DFT results

We ran r²SCAN+rVV10 with PBEsol's Born charges and ε∞ on anatase-type TiO2 containing 1 interstitial H and 1 O-site N for every 8 formula units (single-domain Cm phase, lowest-energy configuration sampled, clamped at its stress-free lattice, 0 K, parent anatase axes ordered a ≤ b) (remark: this method missed its lab check) and found that its differential permittivity along b averaged over fields from −1 to +1 MV/cm is 60.5, its b-axis polarization induced by an electric field of 1 MV/cm is 5.27 μC cm⁻² and its energy storage density at 1 MV/cm along b is 2.61 J/cm³.
We ran r²SCAN+rVV10 with PBEsol's Born charges and ε∞ on anatase TiO2 with 2 In for Ti and 1 O vacancy in 24 formula units (lowest arrangement found, stress-free, space group Pmm2, the ideal anatase cell's axes a ≤ b, single domain at 0 K and fixed strain) (remark: this method missed its lab check) and found that its dielectric constant along a between fields of ±1 MV/cm is 64.6, its induced dipole moment per unit volume along a at 1 MV/cm is 5.63 μC cm⁻² and its ESD at 1 MV/cm along a is 2.61 J/cm³.
We ran LDA on anatase TiO2 with 2 Lu for Ti and 1 O vacancy in 16 formula units (lowest arrangement found, stress-free, space group Pm, the ideal anatase cell's axes a ≤ b, single domain at 0 K and fixed strain) (remark: the same calculation in r2SCAN+rVV10 missed its lab check; functionals disagree on whether it's polar; the cell is polar, so this may be a frozen ferroelectric's response) and found that its dielectric constant along a between fields of ±1 MV/cm is 57.7, its induced dipole moment per unit volume along a at 1 MV/cm is 5.02 μC cm⁻² and its ESD at 1 MV/cm along a is 2.27 J/cm³.
We ran GGA-PBEsol on anatase TiO2 ((112) film at +2% biaxial strain, space group C2/c, the ideal anatase cell's axes a ≤ b, single domain at 0 K and fixed strain) (remark: the same calculation in r2SCAN+rVV10 missed its lab check) and found that its out-of-plane dielectric constant between fields of ±1 MV/cm is 52.8, its out-of-plane polarization change ΔP⊥ under an applied field of 1 MV/cm is 4.58 μC cm⁻² and its energy stored per unit volume at a through-thickness field of 1 MV/cm is 2.28 J/cm³.
We ran r²SCAN+rVV10 with PBEsol's Born charges and ε∞ on perovskite SrTiO3 with 1 Hf for Ti in 4 formula units ((110) film at +2% biaxial strain, space group P1, pseudocubic axes a ≤ b, single domain at 0 K and fixed strain) (remark: this method missed its lab check; for one orientation of the dopants; the field probably drives it into or near another form; the cell is polar, so this may be a frozen ferroelectric's response; omits the quantum motion that keeps real SrTiO3 non-polar) and found that its out-of-plane dielectric constant between fields of ±1 MV/cm is 136, its field-induced polarization perpendicular to the film at 1 MV/cm, for the stiffer field polarity is 6.66 μC cm⁻² and its stored energy density at an out-of-plane field of 1 MV/cm in the stiffer direction is 3.53 J/cm³.
We ran GGA-PBEsol on BaTiO3 in its perovskite form (single-domain R3m film, (001) orientation, biaxial strain of 0%, a ≤ b in pseudocubic notation, fixed cell at 0 K) (remark: the same calculation in r2SCAN+rVV10 missed its lab check; the cell is polar, so this may be a frozen ferroelectric's response) and found that its out-of-plane dielectric constant between fields of ±1 MV/cm is 64.9, its field-induced polarization perpendicular to the film at 1 MV/cm, for the stiffer field polarity is 4.15 μC cm⁻² and its stored energy density at an out-of-plane field of 1 MV/cm in the stiffer direction is 1.96 J/cm³.
When perovskite SrTiO3 with 2 Sc for Ti and 1 O vacancy in 4 formula units (lowest arrangement found, stress-free, space group Cm, pseudocubic axes a ≤ b ≤ c, single domain at 0 K and fixed strain) is calculated with LDA (remark: the same calculation in r2SCAN+rVV10 missed its lab check; the cell is polar, so this may be a frozen ferroelectric's response; omits the quantum motion that keeps real SrTiO3 non-polar), the effective dielectric constant along the c axis over a ±1 MV/cm field range is 30.6, the induced polarization at 1 MV/cm in the stiffer direction along the c axis is 2.61 μC cm⁻², the stored energy density at 1 MV/cm along c (stiffer field polarity) is 1.30 J/cm³, the field-induced polarization at 1 MV/cm along c (softer field polarity) is 2.63 μC cm⁻² and the U_stored (E = 1 MV/cm, E ∥ c, softer polarity) is 1.32 J/cm³.
When perovskite LaScO3 ((110) film at +2% biaxial strain, space group Pnma, pseudocubic axes a ≤ b, single domain at 0 K and fixed strain) is calculated with LDA (remark: not checked against measurements), the out-of-plane dielectric constant between fields of ±1 MV/cm is 31.5, the out-of-plane polarization change ΔP⊥ under an applied field of 1 MV/cm is 2.70 μC cm⁻² and the energy stored per unit volume at a through-thickness field of 1 MV/cm is 1.35 J/cm³.
When a (001) superlattice of rutile TiO2 and SnO2 (1 and 3 cation planes in turn, stress-free, space group Cmmm, the ideal rutile cell's axes a ≤ b, single domain at 0 K and fixed strain) is calculated with GGA-PBEsol (remark: the same calculation in r2SCAN+rVV10 missed its lab check; undoped rutile TiO2 comes out much too soft), the mean out-of-plane relative permittivity over a field sweep of ±1 MV cm⁻¹ is 19.9, the P(1 MV/cm) − P(0) normal to the layers is 1.67 μC cm⁻² and the dielectric energy density under a field of 1 MV/cm applied normal to the layers is 0.84 J/cm³.
When Zr-alloyed anatase TiO2 with 1 Zr on the Ti sublattice per 8 formula units (monodomain P-42m phase under (101) epitaxial strain of 0%, referred to ideal anatase axes, fixed-strain response at 0 K) is calculated with r²SCAN+rVV10 with PBEsol's Born charges and ε∞ (remark: this method missed its lab check), the out-of-plane dielectric constant between fields of ±1 MV/cm is 66.6, the field-induced polarization perpendicular to the film at 1 MV/cm, for the stiffer field polarity is 5.65 μC cm⁻² and the stored energy density at an out-of-plane field of 1 MV/cm in the stiffer direction is 2.68 J/cm³.
When RP-structured Ba2TiO4 ((001) epilayer, in-plane strain 0%, space group I4/mmm, Ruddlesden-Popper prototype axes a ≤ b, monodomain, strain clamped, T = 0 K) is calculated with LDA (remark: the same calculation in r2SCAN+rVV10 missed its lab check; functionals disagree on whether it's polar), the out-of-plane dielectric constant between fields of ±1 MV/cm is 19.8, the out-of-plane polarization change ΔP⊥ under an applied field of 1 MV/cm is 1.67 μC cm⁻² and the energy stored per unit volume at a through-thickness field of 1 MV/cm is 0.82 J/cm³.
We ran LDA on a periodic (001) heterostructure of rutile-structured TiO2 and ZrO2 (1 and 1 cation planes in turn, stress-free, space group Cmc21, the ideal rutile cell's axes a ≤ b, single domain at 0 K and fixed strain) (remark: the same calculation in r2SCAN+rVV10 missed its lab check; the cell is polar, so this may be a frozen ferroelectric's response; undoped rutile TiO2 comes out much too soft) and found that its mean out-of-plane relative permittivity over a field sweep of ±1 MV cm⁻¹ is 46.1, its polarization induced by 1 MV/cm (normal to the layers, in the stiffer sense) is 3.86 μC/cm², its energy density stored at 1 MV/cm (normal to the layers, in the stiffer sense) is 1.93 J/cm³, its polarization induced by 1 MV/cm (normal to the layers, in the softer sense) is 4.13 μC/cm² and its energy density stored at 1 MV/cm (normal to the layers, in the softer sense) is 2.11 J/cm³.
We ran r²SCAN+rVV10 with PBEsol's Born charges and ε∞ on perovskite SrHfO3 with 2 interstitial H and 1 Sr vacancy in 8 formula units (lowest arrangement found, stress-free, space group Pm, pseudocubic axes a ≤ b ≤ c, single domain at 0 K and fixed strain) (remark: not checked against measurements) and found that its dielectric constant along a between fields of ±1 MV/cm is 26.7, its induced polarization along the a axis at 1 MV/cm for the stiffer field polarity is 2.26 μC cm⁻², its stored energy density at 1 MV/cm along a (stiffer field polarity) is 1.13 J/cm³, its ΔPa at E = 1 MV/cm (softer polarity) is 2.29 μC cm⁻² and its stored energy density at 1 MV/cm along a (softer field polarity) is 1.15 J/cm³.
When yttrium-doped TiO2 anatase (2 Y in place of titanium and 1 vacant oxygen site in 16 formula units) (lowest-energy configuration found, relaxed to zero stress, space group P1, parent anatase axes with a ≤ b, single domain at 0 K and constant strain) is calculated with r²SCAN+rVV10 with PBEsol's Born charges and ε∞ (remark: this method missed its lab check; the anatase cell is probably only metastable; functionals disagree on whether it's polar; seems to include a switch that may be irreversible; the cell is polar, so this may be a frozen ferroelectric's response), the dielectric constant along a between fields of ±1 MV/cm is 73.6, the induced polarization along the a axis at 1 MV/cm for the stiffer field polarity is 4.23 μC cm⁻², the stored energy density at 1 MV/cm along a (stiffer field polarity) is 2.07 J/cm³, the ΔPa at E = 1 MV/cm (softer polarity) is 8.62 μC cm⁻² and the stored energy density at 1 MV/cm along a (softer field polarity) is 2.29 J/cm³.
When RP-structured Sr2TiO4 ((001) epilayer, in-plane strain -1%, space group I4/mmm, Ruddlesden-Popper prototype axes a ≤ b, monodomain, strain clamped, T = 0 K) is calculated with GGA-PBEsol (remark: the same calculation in r2SCAN+rVV10 missed its lab check), the out-of-plane dielectric constant between fields of ±1 MV/cm is 21.2, the out-of-plane polarization change ΔP⊥ under an applied field of 1 MV/cm is 1.79 μC cm⁻² and the energy stored per unit volume at a through-thickness field of 1 MV/cm is 0.89 J/cm³.
When rutile TiO2 with 2 Ti replaced by Al and 1 oxygen vacancy in a supercell of 16 formula units (lowest-energy config. found, (110) film, +2% biaxial strain, SG Cm, ideal rutile axes a ≤ b, single-domain, 0 K, const. strain) is calculated with r²SCAN+rVV10 with PBEsol's Born charges and ε∞ (remark: this method missed its lab check; the rutile cell can't hold a distortion that may lower it; for one orientation of the dopants; the cell is polar, so this may be a frozen ferroelectric's response; undoped rutile TiO2 comes out much too soft), the out-of-plane dielectric constant between fields of ±1 MV/cm is 51.6, the field-induced polarization perpendicular to the film at 1 MV/cm, for the stiffer field polarity is 4.46 μC cm⁻² and the stored energy density at an out-of-plane field of 1 MV/cm in the stiffer direction is 2.21 J/cm³.
When Y-doped rutile TiO2 with 1 Y replacing Ti and 1 interstitial H per 8 formula units (lowest-energy arrangement identified, unstressed, P1, a ≤ b in the ideal rutile setting, single-domain constant-strain response at 0 K) is calculated with r²SCAN+rVV10 with PBEsol's Born charges and ε∞ (remark: this method missed its lab check; the cell is polar, so this may be a frozen ferroelectric's response; undoped rutile TiO2 comes out much too soft), the effective dielectric constant along the c axis over a ±1 MV/cm field range is 71.6, the induced polarization at 1 MV/cm in the stiffer direction along the c axis is 6.09 μC cm⁻², the stored energy density at 1 MV/cm along c (stiffer field polarity) is 3.01 J/cm³, the field-induced polarization at 1 MV/cm along c (softer field polarity) is 6.41 μC cm⁻² and the U_stored (E = 1 MV/cm, E ∥ c, softer polarity) is 3.23 J/cm³.
We ran r²SCAN+rVV10 with PBEsol's Born charges and ε∞ on perovskite SrTiO3 with 1 Ba for Sr in 4 formula units ((001) film clamped to the lattice of LaNiO3, space group Cmm2, pseudocubic axes a ≤ b, single domain at 0 K and fixed strain) (remark: this method missed its lab check; for one orientation of the dopants; the cell is polar, so this may be a frozen ferroelectric's response; omits the quantum motion that keeps real SrTiO3 non-polar) and found that its out-of-plane dielectric constant between fields of ±1 MV/cm is 34.5, its field-induced polarization perpendicular to the film at 1 MV/cm, for the stiffer field polarity is 2.96 μC cm⁻² and its stored energy density at an out-of-plane field of 1 MV/cm in the stiffer direction is 1.50 J/cm³.
We ran GGA-PBEsol on a (110) superlattice of rutile TiO2 and HfO2 (3 and 1 cation planes in turn, stress-free, space group Pm, the ideal rutile cell's axes a ≤ b, single domain at 0 K and fixed strain) (remark: the same calculation in r2SCAN+rVV10 missed its lab check; the rutile cell can't hold a distortion that may lower it; the cell is polar, so this may be a frozen ferroelectric's response; undoped rutile TiO2 comes out much too soft) and found that its mean out-of-plane relative permittivity over a field sweep of ±1 MV cm⁻¹ is 89.2, its P(1 MV/cm) − P(0) normal to the layers is 7.81 μC cm⁻² and its dielectric energy density under a field of 1 MV/cm applied normal to the layers is 3.85 J/cm³.
We ran GGA-PBEsol on perovskite LaAlO3 ((110) film at -2% biaxial strain, space group Imma, pseudocubic axes a ≤ b, single domain at 0 K and fixed strain) (remark: not checked against measurements) and found that its out-of-plane dielectric constant between fields of ±1 MV/cm is 24.2, its out-of-plane polarization change ΔP⊥ under an applied field of 1 MV/cm is 2.05 μC cm⁻² and its energy stored per unit volume at a through-thickness field of 1 MV/cm is 1.03 J/cm³.
We ran GGA-PBEsol on Ce-alloyed anatase TiO2 with 4 Ce on the Ti sublattice per 8 formula units (single SQS, zero stress, space group P21, ideal anatase axes with a ≤ b, single domain at 0 K and constant strain) (remark: the same calculation in r2SCAN+rVV10 missed its lab check; the anatase cell is probably only metastable; the anatase cell is partly reconstructed; functionals disagree on how polar it is) and found that its effective dielectric constant along the c axis over a ±1 MV/cm field range is 28.6, its Pc(Ec = 1 MV/cm) − Pc(0) for a field along c is 2.44 μC cm⁻² and its energy-storage density W at E = 1 MV/cm (E ∥ c) is 1.22 J/cm³.
We ran LDA on RP-structured Sr3Ti2O7 ((001) film clamped to the lattice of SrVO3, space group Ccce, the ideal Ruddlesden-Popper cell's axes a ≤ b, single domain at 0 K and fixed strain) (remark: the same calculation in r2SCAN+rVV10 missed its lab check) and found that its out-of-plane dielectric constant between fields of ±1 MV/cm is 31.6, its out-of-plane polarization change ΔP⊥ under an applied field of 1 MV/cm is 2.71 μC cm⁻² and its energy stored per unit volume at a through-thickness field of 1 MV/cm is 1.36 J/cm³.
We ran LDA on Ruddlesden-Popper Sr2TiO4 with 4 Sr replaced by Ba per 4 formula units (lowest arrangement found, stress-free, space group P4/nmm, the ideal Ruddlesden-Popper cell's axes a ≤ b, single domain at 0 K and fixed strain) (remark: the same calculation in r2SCAN+rVV10 missed its lab check) and found that its differential permittivity along b averaged over fields from −1 to +1 MV/cm is 92.3, its b-axis polarization induced by an electric field of 1 MV/cm is 8.09 μC cm⁻² and its energy storage density at 1 MV/cm along b is 3.71 J/cm³.
When RP-structured Ca3Hf2O7 (stress-free, space group Cmc21, the ideal Ruddlesden-Popper cell's axes a ≤ b, single domain at 0 K and fixed strain) is calculated with r²SCAN+rVV10 with PBEsol's Born charges and ε∞ (remark: not checked against measurements), the differential permittivity along b averaged over fields from −1 to +1 MV/cm is 20.9, the induced polarization ΔPb at 1 MV/cm (E ∥ b, polarity with the weaker response) is 1.76 μC cm⁻², the charged energy density for a b-axis field of 1 MV/cm with the dielectrically stiffer polarity is 0.88 J/cm³, the b-axis polarization induced by a 1 MV/cm field of the softer polarity is 1.77 μC cm⁻² and the ESD at 1 MV/cm along b (softer bias polarity) is 0.88 J/cm³.